A Zn atom (with a share of the trapped electrons; neighbours O at 1.95, 1.99 and 2.02 Å; nearest metal Zn at 2.44 Å; 3.89 Å from the defect) at an O vacancy holding one H (charge -1; as H on metal; the missing O was bonded to 4 Zn; nearest metals Zn at 1.8 Å, Zn at 1.9 Å, Zn at 2.1 Å, Zn at 2.7 Å and Zn at 3.1 Å) in amorphous ternary oxide containing indium and zinc in a mole ratio of 1 to 5 was studied in HSE06 on r2SCAN geometries (remark: such values missed their lab check; a learned potential made the glass; it may ionize in a larger cell; metals trap two of the electrons, and in HSE06 such forms are almost never as stable as charge +1), where its ⁶⁷Zn quadrupolar coupling constant C_Q equals 25.2 MHz and its asymmetry η_Q of the quadrupole coupling tensor equals 0.29.
RhCl(PF3)* on the Si-terminated RhSi(011) surface (MnP structure type, axes b < a < c) was studied in rev-vdW-DF2 (remark: this method missed its lab check), where its E_form (ref. Rh(s), HCl(g), HF(g), PH3(g), H2(g)) equals -3.79 eV.
An In atom (neighbours O at 2.13, 2.14, 2.15, 2.18, 2.25 and 2.33 Å; nearest metal In at 3.22 Å; 5.32 Å from the defect) at an O vacancy (charge +1; the missing O was bonded to 1 Ga and 2 Zn; nearest metals Ga at 1.8 Å, Zn at 2.0 Å, Zn at 2.8 Å, Zn at 3.0 Å and Zn at 3.3 Å) in amorphous In-Ga-Zn-O (In:Ga:Zn = 2:1:1) was studied in r2SCAN (remark: not checked against measurements; a learned potential made the glass; this method's Ga and In couplings were 30 to 70% too small in two measured radicals; the isotropic part lacks core polarization; this form is never the stable one in HSE06), where its isotropic hyperfine interaction with the indium-115 nucleus equals 79.6 MHz, its smallest-magnitude eigenvalue of the In-115 hyperfine matrix equals 75.0 MHz, its ¹¹⁵In hyperfine coupling tensor principal component (intermediate in magnitude) equals 75.7 MHz and its ¹¹⁵In hyperfine coupling tensor principal component (largest in magnitude) equals 88.0 MHz.
(Al, Ta)-codoped t-HfO2 (P42/nmc) with dopants on 6.25% and 6.25% of cation sites, respectively (in-plane lattice fixed to the polar phase's (001) plane at +2% biaxial strain, most stable orientation of this phase, one Hf28Al2Ta2O64 special quasirandom structure) was studied in r2SCAN+rVV10 (remark: not checked against measurements; the tetragonal cell is distorted, and is tetragonal only on average), where its short lattice constant of the pseudocubic cell equals 5.014 angstrom, its intermediate pseudocubic lattice parameter equals 5.079 angstrom and its longest pseudocubic lattice constant equals 5.338 angstrom.
A Zn atom (bonded to 5 O; 2.69 Å from the defect) at interstitial H (charge +1; as a hydroxyl; nearest metals Ga at 2.4 Å, Zn at 2.5 Å, Zn at 2.7 Å, Zn at 2.8 Å and Ga at 3.0 Å) in a-InGaZnO4 was studied in r2SCAN (remark: not checked against measurements; a learned potential made the glass; without the cell's charged background, about 0.2 eV higher per unit of positive charge; with the core hole its sign may differ), where its Zn 1s binding energy shift without final-state effects, relative to the Zn average in the defect-free film equals -0.21 eV and its initial-state Zn 1s core-level shift (CLS) from the same atom's binding energy in the pristine structure equals 0.33 eV.
Within PBEsol ΔSCF on HSE06 geometries, an O atom (bonded to 3 Si at 1.76 to 1.88 Å; 2.6 Å from the defect's centre; 1.6 Å into the Si from the interface) at interstitial H (charge +1; 0.5 Å into the amorphous SiO2 from the interface) in a stack of SiO2 on Si(001) (model 3) (remark: atoms' shifts narrowly missed their lab check; one small model of the interface; includes a wider rearrangement of the stack; a final state kept from drawing electrons into an empty level) is found to have an O 1s CLS vs. the same atom with the defect absent of 1.94 eV, an initial-state O 1s binding energy shift relative to the same atom in the defect-free structure of 2.44 eV and a final-state contribution to the O 1s core-level shift relative to the same atom without the defect of -0.50 eV.
Within ωB97M-V/SMD//B3LYP-D4, the first intermediate (IM1) in the aqueous reaction of the H2PO4⁻ ion with SiF3-N(SiH3)2 (silicon nitride cluster model, Si-N cleavage) (3 further explicit waters, etchant at 1 mol/L, associative path; at this point: adduct) is found to have a WBI(Si–N_leaving) of 0.76, an IAO atomic charge at the Si centre of 1.98 e, a partial charge on the leaving nitrogen from intrinsic atomic orbital analysis of -1.34 e and a Wiberg index of the Si–O bond just formed of 0.35.
Within r2SCAN+rVV10, a single Mn adatom on bare TiN(100) is found to have a shortest adatom–N bond length at the saddle point of the hop with the lowest activation energy of 2.46 angstrom, a height h at the TS of the most favorable hop, above the top atom of the clean surface of 1.98 angstrom, a Bader charge at the saddle point of the lowest-barrier hop of 0.12 e and an absolute Hirshfeld spin moment of the adatom at the saddle point of the easiest hop of 4.68 μB.
Within rev-vdW-DF2, Mn on W's site beside a vacancy of S in free-standing monolayer 2H-WS2 is found to have a thermodynamically stable charge state with the Fermi level at mid-gap of 0.00 e.
The reaction SiMe3(NMe2) → SiC5H15N(H)* (in which the surface's O-H bond parts, with what it took from the surface in brackets; SiMe3(NMe2) = (dimethylamino)trimethylsilane) on model ruthenium native oxide, disordered RuO2 on Ru(0001), OH density 3.8 per nm² (A = 1.57 nm² per cell) was studied in RPBE//r2SCAN+rVV10 (remark: not checked against measurements; its electronic state is in doubt; one patch of a glass that a learned potential made), where its ΔE, separated reactants → adsorbed products equals 0.03 eV.
Within CCSD(T)//ωB97X-D3(BJ), the gas-phase dissociative ionization e⁻ + MoO(Me-amd) → Mo(Me-amd) + O⁺ + 2 e⁻ (Me-amd: N,N'-dimethylacetamidinato) (remark: not checked against measurements; a large triples correction) is found to have a 0 K thermochemical threshold energy of 20.78 eV.
Within PBE0-D3(BJ)/SMD//B3LYP-D4, acid hydrolysis of the Zr–N bond by aqueous H3O⁺ in the Zr(OH)3-NH2 cluster model of an oxidized zirconium nitride surface (3 additional explicit water molecules, 1 M etchant, hydrolysis) (remark: this method missed its lab check; the metal has fewer neighbors than in many solids, so may react far more easily than its film; the metal may hold too few waters; ωB97M-V's barriers on metals are below measured ones) is found to have an overall free-energy barrier ΔG‡ (25 °C, largest climb from the reactants or any earlier minimum) of 49.2 kJ/mol and a log10(k_Eyring/s⁻¹) per bond at 25 °C with 1 mol/L etchant of 4.2.
Within r2SCAN, substitutional hydrogen on an oxygen site, H_O, in amorphous indium gallium zinc oxide (In:Ga:Zn = 2:3:1) (q = 0, H–Ga = 1.53 Å, nearest O at 2.33 Å from H) (remark: a learned potential made the glass) is found to have a net Bader charge of H of -0.39 e.
Within PBEsol (partly with r2SCAN force constants) + T-matrix and Boltzmann transport, Ge_Ga in corundum-type gallium oxide (charge state +1, free-carrier scattering neglected, defect concentration 1 × 10²⁰ cm⁻³, directionally averaged) (remark: the same calculation in r2SCAN missed its lab check on dopants that give free carriers) is found to have a lattice thermal conductivity κ_L at 300 K in the mass-only approximation for defect scattering of 15.2 W/m-K.
Within r2SCAN, the Σ37 (743)[-111] symmetric tilt grain boundary in bcc Ta (remark: this method missed its lab check; may include another fault beside the boundary; may depend on the cell's size) is found to have a grain boundary energy (γ_gb) of 0.862 J/m² and a V_exc per unit area of 0.05 angstrom.
Within r2SCAN+rVV10, atomic F adsorbed on fluorinated rutile GeO2(110), with 5.6 terminal F and 5.6 bridging F per nm² (adsorbate density 0.93 nm^-2) is found to have a shortest nonbonded F···F distance between adsorbate and surface of 2.20 angstrom.
One CO molecule in methylated silica glass (SiCOH) with three Si atoms per methyl group (simulation cell Si30C10O55H30) (transition-state structure in one cell's limiting constriction, whose centre lies 1.78 Å from the nearest atom of the undistorted network, shortest contact 2.46 Å from guest O to host H) was studied in r2SCAN+rVV10 (remark: the glass is a bond-switching model; the gas only turns or shifts at the saddle; the top is approximate, as no saddle converged), where its maximum guest harmonic frequency in the frozen-host approximation equals 2180 1/cm, its harmonic wavenumber ν̃ of the 2nd highest guest mode in a rigid glass matrix equals 140 1/cm, its harmonic wavenumber ν̃ of the 3rd highest guest mode in a rigid glass matrix equals 120 1/cm, its rigid-host harmonic frequency ω of guest mode 4 (in descending order of frequency) equals 80 1/cm and its rigid-host harmonic frequency ω of guest mode 5 (in descending order of frequency) equals 60 1/cm.
Within r2SCAN + Boltzmann transport with a constant mean free path, Y2CuGe6 [Amm2] (crystal structure from r2SCAN, cell edges b, a, c in order of increasing length) (remark: not checked against measurements) is found to have a three-axis-averaged transverse orbital Δρ/ρ(0) at Bℓ = 100 T nm (ℓ the mean free path) of 3.1 %, a three-axis-averaged transverse orbital Δρ/ρ(0) at Bℓ = 1000 T nm (ℓ the mean free path) of 82 %, a three-axis-averaged longitudinal orbital magnetoresistance at Bλ = 100 T·nm of 1.0 % and a three-axis-averaged longitudinal orbital magnetoresistance at Bλ = 1000 T·nm of 16 %.
the vapor-phase conversion of Pt(CH3)2(CO) into PtH(CH3)2(NH2)(CO) via NH3 oxidative addition was studied in CCSD(T)//ωB97X-D3(BJ) (remark: the same calculation in ωB97M-V missed its lab check on activation energies; its basis overbinds saddles with such heavy atoms, so the barrier is probably too low), where its enthalpy barrier at 298 K with respect to the free reactants on the singlet potential energy surface equals 83.3 kJ/mol.
Within r2SCAN-D4//ωB97X-D3(BJ), the gas-phase abstraction Cu(iPr-amd) + CH3 → Cu(CH3CH(CH3)NC(CH2)NCH(CH3)CH3) + CH4 (iPr-amd: N,N'-diisopropylacetamidinate) (remark: the same calculation in ωB97M-V missed its lab check on transition metals' reaction enthalpies) is found to have a Δ_rH(298 K) of -42.6 kJ/mol.
Mn_Zr in zirconia (ZrO2) [Pca21] (Δμ_i = 0 for all elements, relative to the elemental phases) was studied in r2SCAN with HSE06 band edges (remark: not checked against measurements), where its formation energy with the Fermi level at midgap equals 5.89 eV and its equilibrium charge state for a mid-gap Fermi level equals -1 e.
An In atom (bonded to 4 O; 3.49 Å from the defect) at an O vacancy holding one H (charge +1; as H on metal; the missing O was bonded to 1 In and 2 Ga; nearest metals Ga at 1.8 Å, In at 2.3 Å, Ga at 2.7 Å, In at 3.6 Å and In at 3.6 Å) in amorphous In-Ga-Zn-O (In:Ga:Zn = 4:1:1) was studied in HSE06 on r2SCAN geometries (remark: such values missed their lab check, which had only other elements; a learned potential made the glass), where its C_Q (e²qQ/h) of ¹¹⁵In equals 168 MHz.
an interstitially incorporated O2 molecule in amorphous indium-gallium oxide (In:Ga molar ratio of 2:1) (site bordering a void, geometry at charge 0: spin-triplet O2, both O atoms without metal bonds) was studied in DD-PBE0 (remark: a learned potential made the glass; not checked against measurements, and a related check on crystals missed; one site in one model; includes a lasting rearrangement of the glass), where its correlation energy U equals -0.18 eV.
Within detailed balance with unit sticking on rev-vdW-DF2, C2H2 adsorbed on Ni/Si-terminated NiSi(010) (axes b < a < c) (remark: this method missed its lab check on binding energies) is found to have a log10(k_des/s⁻¹) at 200 °C of -11.5, a log10(k_des/s⁻¹) at 300 °C of -6.5 and a log10(k_des/s⁻¹) at 400 °C of -3.0.
Within scalar-relativistic CCSD(T), an isolated pair of neutral Rb and Bi atoms (lowest electronic state found, relative to the separate atoms) (remark: not checked against measurements) is found to have an interaction energy at a separation of 0.45 Å of 5078.3 eV, an interaction energy at a separation of 0.5 Å of 3631.9 eV, an interaction energy at a separation of 0.6 Å of 1999.3 eV, an interaction energy at a separation of 0.7 Å of 1184.8 eV, an interaction energy at a separation of 0.8 Å of 724.3 eV and an interaction energy at a separation of 0.9 Å of 452.1 eV.
Within ωB97M-V//ωB97X-D3(BJ), gaseous Mo(PF3)2 (name: bis(trifluorophosphine)molybdenum) (remark: a ground state's spin is unsure) is found to have a contribution of molybdenum 4d atomic orbitals to the molecular orbital that loses an electron on vertical ionization of 78 %, a contribution of phosphorus 3p atomic orbitals to the molecular orbital that loses an electron on vertical ionization of 11 %, a contribution of fluorine 2p atomic orbitals to the molecular orbital that loses an electron on vertical ionization of 6 % and a hole-orbital RMS radius (vertical ionisation) of 1.5 angstrom.
Within r2SCAN+rVV10, a substrate-free HfO2 film 6 cation layers thick, cut parallel to the (-111) plane of the monoclinic P21/c crystal (bare, doped with 1 Si for Hf per 44 Å² cell, dopants in the second cation layer) (remark: not checked against measurements) is found to have an ECN_av(Si) of 4.8, an avg. bond length (Si) of 1.772 angstrom, an average Bader charge of Si of 3.19 e and a mean Δ(bond vector) far from dopants of 0.04 angstrom.
a free-standing (001) film of 6 cation layers cut from polar orthorhombic (Pca21) Hf0.5Zr0.5O2 (polar axis c, Hf and Zr in alternate planes, with 3 H2O taken up on each face and 1 × (H⁺ taken off on the positive face and H⁺ added on the negative face) per 26 Å² cell) was studied in r2SCAN+rVV10 (remark: not checked against measurements), where its interlayer spacing between cation layers 1 and 2 (numbered from the positively polarized surface) equals 2.523 angstrom, its interlayer spacing between cation layers 2 and 3 (numbered from the positively polarized surface) equals 2.517 angstrom, its interlayer spacing between cation layers 3 and 4 (numbered from the positively polarized surface) equals 2.525 angstrom, its interlayer spacing between cation layers 4 and 5 (numbered from the positively polarized surface) equals 2.532 angstrom and its interlayer spacing between cation layers 5 and 6 (numbered from the positively polarized surface) equals 2.510 angstrom.
The reaction N-H* + Ru(EtCp)(dmpd) → N-Ru(EtCp)* + Hdmpd (first ligand exchange; dmpd = 2,4-dimethylpentadienyl) on β-Si3N4(0001) terminated with 6.0 NH2 and 6.0 NH groups per nm² (A = 1.50 nm² per surface cell) was studied in rev-vdW-DF2//r2SCAN+rVV10 (remark: not checked against measurements), where its E_ads before reaction (negative = bound) equals -0.62 eV, its ΔE_rxn from the separated reactants to the separated products equals 1.27 eV, its best-site reaction energy including product desorption, from separated reactants to separated products (best of the sites found) equals 1.15 eV, its reaction energy ΔE, separated reactants → adsorbed products (before desorption) equals 0.76 eV and its energy required to desorb the gaseous product equals 0.51 eV.
Within optB86b-vdW on r2SCAN geometries, Rh dissolved in nickel monoaluminide (NiAl) [Pm-3m] (element-rich limits at μ_i = μ_i(pure element) or where a vacancy formation energy reaches zero, other compounds neglected) (remark: the same calculation in r2SCAN missed its lab check; this route is in doubt) is found to have an equilibrium activation energy Q for diffusion via Al vacancies in the Ni-rich limit, measured from its lowest-energy site of 3.02 eV and an Al-rich equilibrium activation enthalpy of diffusion via V_Al, with its most stable site as the zero of energy of 6.21 eV.
Within a collision-limit estimate on PBE0-D3(BJ), the gas-phase reaction TaBr → Ta + Br (remark: not checked against measurements; spin-orbit coupling is treated only roughly; a ground state's spin is unsure) is found to have a common logarithm of an upper bound on the high-pressure-limit rate constant in s⁻¹ at 200 °C of -23.5, a common logarithm of an upper bound on the high-pressure-limit rate constant in s⁻¹ at 300 °C of -16.9 and a common logarithm of an upper bound on the high-pressure-limit rate constant in s⁻¹ at 400 °C of -12.2.
a near-interface H_i at the GaN(0001)/Al2O3 interface (a-Al2O3 on Ga-face GaN(0001), interface 1, 0.6 Å into the a-Al2O3, 1 O neighbours for q = +1, 1 Al for q = -1) was studied in HSE06 (remark: one site in one model; its depth differs with its charge; this method missed its lab check), where its E(+1/-1) − E_V, with E_V of GaN equals 2.99 eV, its energy from the +1/-1 defect transition level up to the GaN CBM equals 0.22 eV, its Fermi level above the amorphous Al2O3 VBM at which charge states +1 and -1 have equal formation energy equals 3.49 eV and its E_c − E(+1/-1), amorphous Al2O3 equals 1.95 eV.